a-HfO2/a-SiO2 MIM structure (TiN(001) electrodes, added O dose of 1.7 × 10¹⁴ atoms/cm²), interstitial H (1.0 Å outside the electrode's outer plane against the amorphous HfO2; nearest its centre are H at 0.0 Å, N at 1.0 Å and O at 2.2 Å) in a stack by PBEsol on r²SCAN geometries (remark: atoms' shifts narrowly missed their lab check; one small model of the interface; the stack has a lower, rebuilt form) => initial-state N 1s binding energy shift due to the defect, for a single atom 1.0 Å from the defect centre 0.16 eV, defect-induced O 1s BE shift without final-state effects (mean of 2 atoms 2.2 Å from the defect center) 0.10 eV, initial-state O 1s binding energy shift due to the defect, for a single atom 2.3 Å from the defect centre 0.10 eV, initial-state Ti 2p binding energy shift due to the defect, for a single atom 2.4 Å from the defect centre -0.03 eV, defect-induced Ti 2p BE shift without final-state effects (mean of 2 atoms 2.5 Å from the defect center) -0.08 eV, initial-state Ti 2p binding energy shift due to the defect, for a single atom 2.6 Å from the defect centre -0.09 eV
Si3N4 on Si(001), interstitial H (charge -1; 4.6 Å into the amorphous Si3N4 from the interface; nearest its centre are H at 0.0 Å, Si at 1.4 Å and N at 2.2 Å) in a stack by PBEsol on HSE06 geometries (remark: atoms' shifts narrowly missed their lab check; one small model of the interface) => initial-state N 1s binding energy shift due to the defect, for a single atom 3.3 Å from the defect centre -0.15 eV, initial-state N 1s binding energy shift due to the defect, for a single atom 3.4 Å from the defect centre -0.20 eV